First-principles data

According to HSE06+D3(BJ), GeSn2S6 (R-3) (remark: without LO-TO splitting) has a top zone-centre optical mode of 376 cm^-1.
According to TM, GaBNSb (P3m1) (+3.6% biaxial strain in the (0001) plane) has an average DOS within approximately ±0.2 eV of the Fermi level of 0.144 states/eV per atom, a direction-averaged Drude plasma frequency of 2.625 eV, an intraband plasma energy for polarisation parallel to the basal plane of 2.970 eV, a direction-averaged resistivity scaling figure of merit (ρ<sub>0λ</sub>) of 39.99 10⁻¹⁶ Ω m² and a bulk resistivity × MFP, basal plane of 31.37 10⁻¹⁶ Ω m².